Computed values

Ti2CAs (space group R-3m) by SevenNet-0 (machine-learned potential) (remark: doubtful: it relaxed to a cell whose proportions differ from the given one's by over 8%) -> modulus of rigidity (Hill average) 67.09 GPa, Hill-averaged Young's modulus 175.4 GPa, energy relative to the P63/mmc phase 10.15 meV atom⁻¹, polycrystalline Poisson's ratio ν (Hill average) 0.307, longitudinal wave speed cL in a polycrystal 6.555 km/s, transverse acoustic velocity vT in polycrystalline form 3.458 km/s
Ca4Co2NiPtN4 (space group Fmmm) by MACE-MPA-0 (machine-learned potential) -> modulus of rigidity (Hill average) 49.85 GPa, Hill-averaged Young's modulus 128.6 GPa, frequency of the highest optical mode at Γ in the computed cell 876.0 cm⁻¹, mixing enthalpy with respect to Pmmm Ca₂CoNiN₂ and Pmmm Ca₂CoPtN₂ -8.775 meV atom⁻¹, polycrystalline Poisson's ratio ν (Hill average) 0.290, longitudinal wave speed cL in a polycrystal 5.656 km/s
MgSiSb2 (space group I-42d) by PET-OMAD-S (machine-learned potential) -> modulus of rigidity (Hill average) 17.27 GPa, Hill-averaged Young's modulus 45.96 GPa, elastic constant C11 66.24 GPa, elastic constant C12 38.30 GPa, elastic constant C13 37.95 GPa, elastic constant C33 51.27 GPa
CaMg (space group Cmmm, orthorhombic) by PET-OMAD-S (machine-learned potential) -> modulus of rigidity (Hill average) 13.83 GPa, Hill-averaged Young's modulus 35.12 GPa, frequency of the highest optical mode at Γ in the computed cell 202.6 cm⁻¹, polycrystalline Poisson's ratio ν (Hill average) 0.270, longitudinal wave speed cL in a polycrystal 4.966 km/s, transverse acoustic velocity vT in polycrystalline form 2.789 km/s
Na₆O₂S (space group P3̄1m, trigonal) by r2SCAN -> modulus of rigidity (Hill average) 15.49 GPa, Hill-averaged Young's modulus 39.59 GPa, elastic constant C11 56.97 GPa, elastic constant C12 23.28 GPa, elastic constant C13 21.85 GPa, elastic constant C33 31.98 GPa
Sr2PdAg (space group P4/mmm) by PET-OMAD-S (machine-learned potential) -> modulus of rigidity (Hill average) 19.27 GPa, Hill-averaged Young's modulus 49.64 GPa, elastic constant C11 65.46 GPa, elastic constant C12 26.43 GPa, elastic constant C13 26.02 GPa, elastic constant C33 63.62 GPa
La₃Rh₄Y (space group Cm, monoclinic) by MACE-MPA-0 (machine-learned potential) -> modulus of rigidity (Hill average) 20.97 GPa, Hill-averaged Young's modulus 57.86 GPa, frequency of the highest optical mode at Γ in the computed cell 138.0 cm⁻¹, mixing enthalpy with respect to Cmcm LaRh and Cmcm YRh 3.924 meV atom⁻¹, polycrystalline Poisson's ratio ν (Hill average) 0.380, longitudinal wave speed cL in a polycrystal 3.646 km/s
ordered LaZnAs₀.₂₅P₀.₇₅ (space group Imm2, orthorhombic) by PET-OMat-S (machine-learned potential) -> modulus of rigidity (Hill average) 50.53 GPa, Hill-averaged Young's modulus 123.7 GPa, frequency of the highest optical mode at Γ in the computed cell 338.2 cm⁻¹, mixing enthalpy with respect to P63/mmc LaZnAs and P63/mmc LaZnP 4.363 meV atom⁻¹, polycrystalline Poisson's ratio ν (Hill average) 0.224, longitudinal wave speed cL in a polycrystal 4.744 km/s
NbCuIn2 (space group P4/mmm) by MACE-MPA-0 (machine-learned potential) -> modulus of rigidity (Hill average) 61.37 GPa, Hill-averaged Young's modulus 157.7 GPa, elastic constant C11 169.4 GPa, elastic constant C12 76.41 GPa, elastic constant C13 106.0 GPa, elastic constant C33 199.2 GPa
ordered Si₀.₅Ge₀.₁Sn₀.₄ (space group I4̄m2, tetragonal) by PBEsol+D3(BJ) -> modulus of rigidity (Hill average) 40.18 GPa, Hill-averaged Young's modulus 100.6 GPa, elastic constant C11 127.3 GPa, elastic constant C12 26.41 GPa, elastic constant C13 48.78 GPa
ordered Ga₁.₅Al₀.₅PN (space group Cmm2, orthorhombic) by PBEsol -> modulus of rigidity (Hill average) 65.46 GPa, Hill-averaged Young's modulus 166.0 GPa, polycrystalline Poisson's ratio ν (Hill average) 0.268, empirical-model Hv 9.885 GPa, longitudinal wave speed cL in a polycrystal 6.816 km/s, transverse acoustic velocity vT in polycrystalline form 3.837 km/s
GePb₅Se₆ (space group C2/m, monoclinic) by PBEsol -> modulus of rigidity (Hill average) 31.29 GPa, Hill-averaged Young's modulus 78.66 GPa, polycrystalline Poisson's ratio ν (Hill average) 0.257, longitudinal wave speed cL in a polycrystal 3.451 km/s, transverse acoustic velocity vT in polycrystalline form 1.974 km/s, θD from elastic constants 216.9 K
C₂MgSbV₄ (space group P6̄m2, hexagonal) by SevenNet-0 (machine-learned potential) -> modulus of rigidity (Hill average) 37.31 GPa, Hill-averaged Young's modulus 98.95 GPa, elastic constant C11 179.9 GPa, elastic constant C12 98.35 GPa, elastic constant C13 48.36 GPa, elastic constant C33 131.0 GPa
Al₂GaP₃ (space group C222, orthorhombic) by PET-OMAD-S (machine-learned potential) -> modulus of rigidity (Hill average) 43.42 GPa, Hill-averaged Young's modulus 110.6 GPa, polycrystalline Poisson's ratio ν (Hill average) 0.273, empirical-model Hv 6.557 GPa, longitudinal wave speed cL in a polycrystal 6.874 km/s, transverse acoustic velocity vT in polycrystalline form 3.840 km/s
GeIn₆N₈Zn (space group P4̄2m, tetragonal) by PBEsol -> modulus of rigidity (Hill average) 58.39 GPa, Hill-averaged Young's modulus 154.1 GPa, elastic constant C11 188.0 GPa, elastic constant C12 120.7 GPa, elastic constant C13 119.8 GPa, elastic constant C33 184.0 GPa
Li₂SiO₃ (lithium metasilicate) (space group Cc, monoclinic) by PBEsol -> modulus of rigidity (Hill average) 45.72 GPa, Hill-averaged Young's modulus 113.6 GPa, polycrystalline Poisson's ratio ν (Hill average) 0.242, longitudinal wave speed cL in a polycrystal 7.282 km/s, transverse acoustic velocity vT in polycrystalline form 4.246 km/s
CuMg₂Ta (space group I4/mmm, tetragonal) by PET-OMat-S (machine-learned potential) -> modulus of rigidity (Hill average) 47.16 GPa, Hill-averaged Young's modulus 118.6 GPa, elastic constant C11 132.2 GPa, elastic constant C12 46.47 GPa, elastic constant C13 66.40 GPa, elastic constant C33 109.7 GPa
Ag₂GeMgO₄ (space group I4̄, tetragonal) by PET-MAD-S 1.6 (machine-learned potential) (remark: doubtful: the cell is unstable against strain in DFT) -> modulus of rigidity (Hill average) 15.18 GPa, Hill-averaged Young's modulus 43.37 GPa, elastic constant C11 126.1 GPa, elastic constant C12 101.6 GPa, elastic constant C13 87.80 GPa, elastic constant C33 108.9 GPa
pyrite-type magnesium ditelluride by PBEsol -> modulus of rigidity (Hill average) 23.44 GPa, Hill-averaged Young's modulus 59.41 GPa, elastic constant C11 74.26 GPa, elastic constant C12 26.64 GPa, elastic constant C44 23.20 GPa, frequency of the highest optical mode at Γ in the computed cell 226.5 cm⁻¹
LuNaTe₂ (space group R3̄m, rhombohedral) by PET-OMAD-S+D3(BJ) (machine-learned potential) -> modulus of rigidity (Hill average) 19.05 GPa, Hill-averaged Young's modulus 48.52 GPa, elastic constant C11 65.64 GPa, elastic constant C12 19.11 GPa, elastic constant C13 23.98 GPa, elastic constant C33 56.16 GPa
Ge₂IrNi₂Pd (space group P4mm, tetragonal) by MACE-MPA-0 (machine-learned potential) -> modulus of rigidity (Hill average) 35.98 GPa, Hill-averaged Young's modulus 101.3 GPa, elastic constant C11 209.1 GPa, elastic constant C12 184.0 GPa, elastic constant C13 141.1 GPa, elastic constant C33 303.5 GPa
ordered Mg₀.₅Cd₀.₅O (space group Pmmn, orthorhombic) by PBEsol -> modulus of rigidity (Hill average) 71.74 GPa, Hill-averaged Young's modulus 185.7 GPa, energy relative to the R3̄m phase 11.43 meV atom⁻¹, polycrystalline Poisson's ratio ν (Hill average) 0.294, longitudinal wave speed cL in a polycrystal 6.297 km/s
TiZn2Sn (space group P4/mmm) by PET-OMAD-S (machine-learned potential) -> modulus of rigidity (Hill average) 60.05 GPa, Hill-averaged Young's modulus 150.5 GPa, elastic constant C11 182.8 GPa, elastic constant C12 73.22 GPa, elastic constant C13 59.68 GPa, elastic constant C33 166.9 GPa
BaO₉Sr₂Y₄ (space group R3, rhombohedral) by SevenNet-l3i5 (machine-learned potential) -> modulus of rigidity (Hill average) 47.39 GPa, Hill-averaged Young's modulus 123.8 GPa, elastic constant C11 185.3 GPa, elastic constant C12 86.37 GPa, elastic constant C13 52.59 GPa, elastic constant C33 201.8 GPa